a Si dangling bond (backed by two Si and one O) near the interface of SiO2 on Si(001), 1.2 Å into the Si from interface 1, total charge +1, reaction: Si-H + H in a bond of the channel → bare Si + H2 / HSE06 (remark: one path at one site in one model; this method missed its lab check) / reverse reaction barrier 0.76 eV
Ge(111), with one Br on each top Ge atom, etch step (*Ge)2GeBr2 + HF(g) → (*Ge)GeBr2F + *GeH (HF breaking the Ge-Ge back bond; once the site has reacted with 1 Br2), 1.25 nm² cell / RPBE//r2SCAN+rVV10 (remark: r2SCAN+rVV10 missed its lab check on barriers; a barrierless path may exist; a higher saddle may lie on the way; an adsorbed atom starts beneath the surface; includes the strain of a crowded layer; its electronic state is in doubt; other bonds change too; the path was followed in a higher electronic state; the saddle covers only a later part of the step; the saddle covers only part of the step) / activation energy of the reverse reaction 0.79 eV
an O vacancy near the interface of monoclinic HfO2(001) on amorphous SiO2, 6.0 Å into the amorphous SiO2 from interface 1, total charge 0, reaction: Si-Si + HCl → Si-Cl + H-Si / r²SCAN (remark: one path at one site in one model; not checked against measurements) / reverse reaction barrier 1.92 eV
Si(100)-(2×1), with one H on each dimer atom, etch step (*Si)2(*SiH)SiF + HF(g) + H2O(g) → (*Si)(*SiH)SiF2 + *SiH + H2O(g) (HF breaking the Si-Si back bond, with H2O as the proton's relay; doped with P; P in place of a subsurface Si, two bonds from the site), 1.18 nm² cell / RPBE//r2SCAN+rVV10 (remark: r2SCAN+rVV10 missed its lab check on barriers; for very heavy doping, and the dopant's effect is uncertain by about 0.1 eV) / backward activation energy E_a,b (adsorbed products as reference) 0.96 eV
near-interface V_N, SiO2 on the polar faces of GaN, 3.9 Å into the GaN from interface 1, the Ga face, (0001), of GaN against SiO2, total charge +1, reaction: the N vacancy + H2 → 2 H on its cations / HSE06 (remark: one path at one site in one model; the H2 is bound to the site; the products have a lower arrangement; not checked against measurements) / reverse reaction barrier 1.93 eV / energy difference between final and initial states, E_f − E_i -1.83 eV
bare TiO2(101) (anatase), reaction Ti(OiPr)4 → Ti(OiPr)3* + OiPr* (dissociative adsorption), 1.16 nm² surface cell / r2SCAN+rVV10 (remark: this method missed its lab check on barriers; a higher saddle may lie on the way; crowded by its periodic images; the saddle covers only a later part of the step; the saddle covers only part of the step) / activation energy of the reverse reaction 0.19 eV
GaN(0001), with three Cl for every four top Ga atoms, etch step *GaCl2 + *N + HF(g) + H2O(g) → *GaCl2-F + *N-H + H2O(g), where F is shared with Ga (HF splitting its H-F bond over GaCl2 and N, with H2O as the proton's relay), 1.05 nm² cell / r2SCAN+rVV10 (remark: not checked against measurements; a higher saddle may lie on the way; other bonds change too; the polar slab has an unscreened field; the product isn't quite the equation's; the saddle covers only a later part of the step; the saddle covers only part of the step) / transition-state energy relative to the adsorbed products 1.31 eV
NH2/NH-terminated β-Si3N4(0001) (6.0 NH2/nm², 6.0 NH/nm²), etch step (*N)SiF3 + H(g) → *N• + SiHF3(g) (H• breaking the last Si-N back bond, from the Si side; once the site has reacted with 2 HF), 1.50 nm² surface cell / rev-vdW-DF2//r2SCAN+rVV10 (remark: r2SCAN+rVV10 missed its lab check on barriers; a lower path may exist; any barrier to the etchant's arrival is left out; semilocal DFT tends to lower or remove radicals' barriers; the saddle covers only a later part of the step; the saddle covers only part of the step) / backward activation energy E_a,b (adsorbed products as reference) 0.24 eV